DFT results

* a Si dangling bond (backed by two N and one O) near the interface of Si4O5N2 on Si(001), 4.1 Å into the amorphous Si4O5N2 from interface 1, total charge 0, reaction: Si-H + H′2 → Si-H′ + HH′: HSE06 + transition-state theory with a kT/h prefactor (remark: one path at one site in one model; not checked against measurements) lg(kf/s⁻¹), ZPE-corrected, at 125 °C -11.6, lg(kf/s⁻¹), ZPE-corrected, at 400 °C -1.3, log10 of the ZPE-corrected reverse rate constant in s⁻¹ at 125 °C -25.6, log10 of the ZPE-corrected reverse rate constant in s⁻¹ at 400 °C -9.6
* nitrogen at the coincidence-lattice interface of copper (111) with the oxygen-terminated (0001) face of α-quartz SiO2, interfacial solute density of one atom per 0.66 nm², 4:1 surface cells in coincidence at 0°, SiO2 side strained by 2.8% and 2.8%: RPBE (remark: the same calculation in r2SCAN missed its lab check; an idealized interface, with no sites tried inside the SiO2; the conductor would break within itself first; the bare oxygen-rich face may have a lower form) Rice-Wang embrittlement energy per solute atom, signed negative for embrittlers and positive for cohesion enhancers, solute ending up on the Cu fracture surface -0.99 eV
* the reaction Cu(cod)* → Cu(cyclo[CH2CH2CHCHCH2CHCHCH])* + H* on Cu(111), cod: 1,5-cyclooctadiene: rev-vdW-DF2 (remark: the barrier may be too low, as DFT didn't follow the whole path) C-H separation at the saddle point for the dissociating bond 1.77 Å, imaginary frequency of the transition state (magnitude, rigid slab) 686 cm⁻¹, net Bader charge of the adsorbate at the transition state 0.22 e, zero-point energy contribution to the forward activation barrier -0.19 eV
* hydroxylated α-Al2O3(0001), with 15.3 bridging OH per nm², Hf atom (bonded to 4 F, and to 3 O of the surface) of intact adsorbed HfF4, coverage 0.73 per nm²: PBEsol ΔSCF on r²SCAN+rVV10 geometries (remark: its lab check passed, but had no case like this; its calibration, in a metal, may not carry over; less sure for a transition metal in a compound) hafnium 4f7/2 ionisation energy referred to the adsorbate-free surface's vacuum level after calibration against a single measured line 20.45 eV
* dissociation of gaseous AlH(NH2)⁺ into Al(NH2) and H⁺: ωB97M-V//ωB97X-D3(BJ) (remark: not checked against measurements) dissociation energy D_0 8.35 eV
* the reaction Al(CH3CH(CH2)CH3)2(iPr-amd)* → Al(CH3CH(CH2)CH3)(iPr-amd)* + CH3CH(CH2)CH3* on Al-terminated θ-CuAl2(001), iPr-amd: N,N'-diisopropylacetamidinate: optB88-vdW//rev-vdW-DF2 (remark: the same calculation in rev-vdW-DF2 missed its lab check) ETS − EIS, with the adsorbed reactant as initial state 0.94 eV, saddle-point energy with respect to the gaseous reactant -0.39 eV
* Hf(NEtMe)4 adsorbed on bare W(110), adsorbed without dissociation, 0.67/nm²: rev-vdW-DF2 (remark: the same calculation in r2SCAN+rVV10 missed its lab check) adsorption energy (negative if bound) -3.39 eV
* otherwise H-saturated 4H-SiC(11-20), reaction SiF4(g) → SiF3* + F* (dissociative adsorption; SiF3 goes to the C atom and F to the Si atom) at two bonded surface atoms (bare Si and bare C), 1.07 nm² simulation cell: RPBE//r²SCAN+rVV10 (remark: not checked against measurements) adsorption energy before reaction (negative if bound) 0.14 eV, overall reaction energy, from the separated reactants to the product -1.57 eV
* a Si vacancy near the interface of SiO2 on Si(001) (model 3), 3.3 Å into the Si from interface 2, at a site bonded to 4 Si, Fermi level at the VBM of Si, against Si: HSE06 hybrid DFT (remark: one site in one model; a nearby site is lower; a lower state of another sort isn't counted; the defect moves or rebonds away from this site; not checked against measurements) formation energy of the -2 charge state 5.19 eV
* B2 adsorbed on the Ir(111) surface: RPBE//rev-vdW-DF2 (remark: the same calculation in rev-vdW-DF2 missed its lab check) formation energy w.r.t. BH3(g) + H2(g) -2.26 eV
* 1T-HfS2, Cr_Hf center, each chemical potential set to the energy per atom of the pure element: HSE06 hybrid DFT (remark: a hybrid suits this metal reservoir poorly; not checked against measurements) E_form (EF at midgap) 2.87 eV, equilibrium charge state for a mid-gap Fermi level -1 e, defect formation energy ΔHD,q (q = 0, EF = EV) 3.71 eV, defect formation energy ΔHD,q (q = -1, EF = EV) 3.79 eV
* aqueous-phase scission of the silicon–oxygen bond in Si(OH)3-OSiH3 (a molecular model for SiO2) by HF, 2 extra explicit H2O, [etchant] = 1 M, associative pathway: ωB97M-V/SMD//B3LYP-D4 (remark: this method missed its lab check) ΔG‡ at 25 °C (maximum rise in G from the reactants or any prior minimum) 62.0 kJ/mol, log10 k (Eyring, per bond, k in s⁻¹, 25 °C, 1 M etchant) 1.9, log_10 of the second-order transition-state theory rate constant per bond in M⁻¹ s⁻¹ (25 °C, dilute limit) 1.9